DFT results

1. bare (001) face of TiSi$_2$ in the C54 structure (Strukturbericht notation), reaction Mo(CO)6 → Mo(CO)5* + CO* (with further changes of bonds), 1.57 nm² cell: r2SCAN+rVV10 (remark: other bonds change too; the slab has a lower form) Mo-C distance at the transition state (a bond that the reaction breaks) 2.44 Å, lower bound on the transition state's imaginary frequency 83 cm-1, zero-point correction to the transition-state energy (relative to the separated reactants) -0.07 eV